First-principles data

We ran LAK on r2SCAN geometries on an O atom (bonded to 2 In and 1 Ga; 2.69 Å from the defect) at an O vacancy holding one H (charge +1; as H on metal; the missing O was bonded to 1 In, 1 Ga and 2 Zn; nearest metals Ga at 1.9 Å, Zn at 2.0 Å, In at 2.3 Å, Zn at 2.6 Å and Ga at 3.5 Å) in amorphous InGaZnO4 of low density (5.53 g/cm³) (remark: such values missed their lab check; a learned potential made the glass) and found that its ¹⁷O quadrupole coupling constant (C_Q) is 4.26 MHz.